We ran PBE0-D3(BJ) on gaseous [Al(OEt)3]2 and found that its min. d(Al-O) (central atom–ligand) is 1.696 Å, its longest center-to-ligand Al-O distance is 1.829 Å, its IAO partial charge of the central Al atom is 1.38 e, its net Bader charge on the Al center is 2.55 e and its internuclear distance between the central atoms is 2.773 Å.
We ran ωB97X-D3(BJ) on gaseous Al(OEt)2⁻ (singlet, anion of: diethoxoaluminium) and found that its shortest Al–O bond length (central atom to ligand) is 1.785 Å, its maximum centre-to-ligand Al–O distance is 1.808 Å and its O–Al–O angle is 98 °.